Simulation summary

1. bare Pt(111), ordered monolayer of the carboxylic acid C12H24O2 (R-COOH → RCOO* + ½ H2, R = undecyl): BEEF-vdW on rev-vdW-DF2 geometries (remark: not checked against measurements; a small difference, which magnifies errors) reaction energy per added molecule (on going from 3.75 to 4.28 per nm², negative if favourable) 0.3 eV, reaction energy per added molecule (on going from 4.28 to 5.00 per nm², negative if favourable) 0.0 eV
2. bare hexagonal La2O3(0001), ordered monolayer of the sulfonic acid C8H18O3S (R-SO3H → RSO3* + H*, R = octyl, H* on a surface anion): BEEF-vdW on rev-vdW-DF2 geometries (remark: not checked against measurements; a small difference, which magnifies errors; at one density or more, includes a rearrangement of the surface) reaction energy per added molecule (on going from 2.99 to 3.74 per nm², negative if favourable) -2.7 eV, reaction energy per added molecule (on going from 3.74 to 4.99 per nm², negative if favourable) 1.5 eV
3. clean Ni(111), ordered monolayer of the alkyne C12H5F17 (R-C≡CH → RCC* + ½ H2, R = 1H,1H,2H,2H-perfluorodecyl): r2SCAN+rVV10 on rev-vdW-DF2 geometries (remark: not checked against measurements; a small difference, which magnifies errors) reaction energy per added molecule (on going from 2.40 to 2.75 per nm², negative if favourable) -2.8 eV, reaction energy per added molecule (on going from 2.75 to 3.21 per nm², negative if favourable) -4.2 eV
4. clean Ta(110), ordered monolayer of the phosphonic acid C12H11O3P (R-PO(OH)2 → RPO3H* + ½ H2, R = biphenyl-4-yl): r2SCAN+rVV10 on rev-vdW-DF2 geometries (remark: not checked against measurements; a small difference, which magnifies errors; at one density or more, a proton has passed between the heads, so the equation gives their average form) reaction energy per added molecule (on going from 4.35 to 5.21 per nm², negative if favourable) -1.6 eV
5. bare NiAl(110), ordered monolayer of the thiol C10H5F17S (R-SH → RS* + ½ H2, R = 1H,1H,2H,2H-perfluorodecyl): BEEF-vdW on rev-vdW-DF2 geometries (remark: not checked against measurements; a small difference, which magnifies errors) reaction energy per added molecule (on going from 2.47 to 2.89 per nm², negative if favourable) -1.1 eV, reaction energy per added molecule (on going from 2.89 to 3.46 per nm², negative if favourable) -1.9 eV
6. clean rutile SnO₂(110), ordered monolayer of C6H6O (R-OH → RO* + H*, R = phenyl, H* on a surface anion): r2SCAN+rVV10 on rev-vdW-DF2 geometries (remark: not checked against measurements; sensitive to the slab's thickness; a small difference, which magnifies errors) reaction energy per added molecule (on going from 2.33 to 3.11 per nm², negative if favourable) -1.4 eV, reaction energy per added molecule (on going from 3.11 to 4.66 per nm², negative if favourable) -1.1 eV
7. clean rutile GeO₂(110), ordered monolayer of the thiol C4H10S (R-SH → RS* + H*, R = butyl, H* on a surface anion): rev-vdW-DF2 (remark: not checked against measurements; sensitive to the slab's thickness; a small difference, which magnifies errors) reaction energy per added molecule (on going from 2.80 to 3.74 per nm², negative if favourable) -0.6 eV
8. unfunctionalized RuAl(110), ordered monolayer of the carboxylic acid C12H25NO2 (R-COOH → RCOO* + ½ H2, R = 11-aminoundecyl): rev-vdW-DF2 (remark: not checked against measurements; r2SCAN+rVV10's magnetism here may be an artefact; a small difference, which magnifies errors) reaction energy per added molecule (on going from 3.19 to 3.99 per nm², negative if favourable) -2.8 eV, reaction energy per added molecule (on going from 3.99 to 5.32 per nm², negative if favourable) -2.5 eV
9. unfunctionalized RuO₂(110), ordered monolayer of the alcohol C8H18O (R-OH → RO* + H*, R = octyl, H* on a surface anion): optB88-vdW on rev-vdW-DF2 geometries (remark: not checked against measurements; r2SCAN+rVV10's magnetism here may be an artefact; a small difference, which magnifies errors; at one density or more, protons moved, so the layer isn't quite the equation's product; at one density or more, without spin, though the layer may be magnetic) reaction energy per added molecule (on going from 3.40 to 5.10 per nm², negative if favourable) -1.9 eV
10. clean Nb(110), ordered monolayer of the carboxylic acid C13H26O2 (R-COOH → RCOO* + ½ H2, R = dodecyl): BEEF-vdW on rev-vdW-DF2 geometries (remark: not checked against measurements; a small difference, which magnifies errors; at one density or more, a carboxylate has bent over, and binds through its carbon too) reaction energy per added molecule (on going from 3.72 to 4.34 per nm², negative if favourable) -3.2 eV, reaction energy per added molecule (on going from 4.34 to 5.21 per nm², negative if favourable) -0.6 eV
11. bare tetragonal SrTiO3(001), SrO-ended, ordered monolayer of the alcohol C10H5F17O (R-OH → RO* + H*, R = 1H,1H,2H,2H-perfluorodecyl, H* on a surface anion): r2SCAN+rVV10 on rev-vdW-DF2 geometries (remark: not checked against measurements; a small difference, which magnifies errors) reaction energy per added molecule (on going from 1.65 to 2.20 per nm², negative if favourable) -2.1 eV, reaction energy per added molecule (on going from 2.20 to 3.30 per nm², negative if favourable) -1.9 eV
12. uncoated wurtzite-phase ZnO (101̄0), ordered monolayer of the phosphonic acid C11H26NO3P (R-PO(OH)2 → RPO3H* + H*, R = 11-aminoundecyl, H* on a surface anion): r2SCAN+rVV10 on rev-vdW-DF2 geometries (remark: not checked against measurements; a small difference, which magnifies errors; at one density or more, protons moved, so the layer isn't quite the equation's product) reaction energy per added molecule (on going from 2.39 to 2.98 per nm², negative if favourable) -4.3 eV
13. clean Rh(111), ordered monolayer of the thiol C12H23F3S (R-SH → RS* + ½ H2, R = 12,12,12-trifluorododecyl): optB88-vdW on rev-vdW-DF2 geometries (remark: not checked against measurements; a small difference, which magnifies errors) reaction energy per added molecule (on going from 3.22 to 4.02 per nm², negative if favourable) -3.6 eV, reaction energy per added molecule (on going from 4.02 to 4.60 per nm², negative if favourable) -2.5 eV
14. unfunctionalized AlN(101̄0), ordered monolayer of the sulfonic acid C10H5F17O3S (R-SO3H → RSO3* + H*, R = 1H,1H,2H,2H-perfluorodecyl, H* on a surface anion): r2SCAN+rVV10 on rev-vdW-DF2 geometries (remark: not checked against measurements; a small difference, which magnifies errors) reaction energy per added molecule (on going from 2.16 to 2.59 per nm², negative if favourable) -5.9 eV, reaction energy per added molecule (on going from 2.59 to 3.24 per nm², negative if favourable) -6.3 eV
15. clean Al(111), ordered monolayer of the phosphonic acid C12H27O3P (R-PO(OH)2 → RPO3* + H2, R = dodecyl): rev-vdW-DF2 (remark: not checked against measurements; a thicker slab binds a little more weakly; a small difference, which magnifies errors; at one density or more, the molecules pull a cation off the surface, and may etch it) reaction energy per added molecule (on going from 4.15 to 4.84 per nm², negative if favourable) -8.9 eV
16. clean rutile TiO₂(110), ordered monolayer of the phosphonic acid C12H11O3P (R-PO(OH)2 → RPO3H* + H*, R = biphenyl-4-yl, H* on a surface anion): r2SCAN+rVV10 on rev-vdW-DF2 geometries (remark: not checked against measurements; sensitive to the slab's thickness; a small difference, which magnifies errors; at one density or more, protons moved, so the layer isn't quite the equation's product) reaction energy per added molecule (on going from 2.61 to 3.49 per nm², negative if favourable) -2.6 eV